Simulation summary

PBEsol on HSE06 geometries predicts that nitrogen incorporated on the oxygen sublattice paired with a fluorine interstitial defect in c-diindium trioxide (charge -1, spin 1/2, about C1 symmetry, nucleus: In with 5 O at 2.14 to 2.29 Å and 1 N at 2.18 Å, 2.18 Å from the atom with the most spin) (remark: a lower, rearranged state exists; the isotropic part lacks core polarization) has an isotropic ¹¹⁵In hyperfine coupling a of -163 MHz and an axial ¹¹⁵In hyperfine coupling b (A∥ = a + 2b) of -2.46 MHz.